Within MS-B86bl, an aluminum atom occupying a cobalt lattice site (Al_Co) (site 1 of 2) in Co3NiSi8 (P4/mmm, tetragonal) (1 out of 12) (remark: doubtful: it includes the strain energy of another functional's geometry) is found to have a substitution energy of 3.1 eV.

An arsenic atom occupying a tellurium lattice site (As_Te) (site 2 of 2) in Ge4SeTe3 (Cm, monoclinic) (1 out of 9) was studied in PET-OMAD-S (machine-learned potential), where its substitution energy equals 0.4 eV.

A nickel atom occupying a titanium lattice site (Ni_Ti) in β-Ti3Au (Pm-3n, cubic) (1 out of 24) was studied in rMS-RPBEl (remark: doubtful: it includes the strain energy of another functional's geometry), where its substitution energy equals 0.4 eV.

Within DFT (PBEsol), Zr substituting for La in SrLaNiO4 (Cmcm) (1 in 4) (remark: doubtful: the cell isn't fully relaxed) is found to have a substitution energy of 0.3 eV.

Within DFT (PBEsol), a gold atom occupying a niobium lattice site (Au_Nb) in 211 MAX phase Nb2AlC (1 out of 16) is found to have a substitution energy of 3.1 eV.

A silver atom occupying a gold lattice site (Ag_Au) in Ca4AuGa3 (Pmm2, orthorhombic) (1 out of 4) was studied in hybrid DFT (HSE06), where its substitution energy equals 1.0 eV.

A palladium atom occupying a ruthenium lattice site (Pd_Ru) (site 1 of 3) in Sc6Ru5Fe (C2/m, monoclinic) (1 out of 10) was studied in DFT (r2SCAN), where its substitution energy equals -1.1 eV.

Within DFT (r2SCAN), a germanium atom occupying an aluminum lattice site (Ge_Al) in cubic Laves phase LaAl2 (1 out of 16) is found to have a substitution energy of -0.2 eV.

Within optB86b-vdW, Bi substituting for Te in Hf3S3Se2Te (P3m1) (1 in 4) (remark: doubtful: it includes the strain energy of another functional's geometry) is found to have a substitution energy of 1.3 eV.

Be substituting for N in Ag3NO3Se (R3c) (1 in 4) was studied in PET-OMat-S (machine-learned potential), where its substitution energy equals -0.6 eV.

Ba substituting for Sr in Sr2CaInN (P4/mmm) (1 in 12) was studied in optB88-vdW (remark: doubtful: it includes the strain energy of another functional's geometry), where its substitution energy equals 0.4 eV.

Within BEEF-vdW, a scandium atom occupying a tungsten lattice site (Sc_W) in α-WC (1 out of 18) is found to have a substitution energy of 1.7 eV.

Within r2SCAN-L, Ag substituting for Cu in TiCu2Al (Fm-3m) (1 in 16) (remark: doubtful: it includes the strain energy of another functional's geometry) is found to have a substitution energy of 0.8 eV.

F substituting for O (3-fold site) in CoSO4 (Pnma) (1 in 32) was studied in DFT (r2SCAN) (remark: not the ground state), where its substitution energy equals 1.5 eV.

Within DFT (PBEsol), a gold atom occupying a nickel lattice site (Au_Ni) in Mg2Sc3Ni3 (P63/mcm, hexagonal) (1 out of 12) is found to have a substitution energy of -0.9 eV.

Within r2SCAN+D3(BJ), a zinc atom occupying a silver lattice site (Zn_Ag) (5-fold site) in BaAg3Sn (I4mm, tetragonal) (1 out of 15) is found to have a substitution energy of -0.3 eV.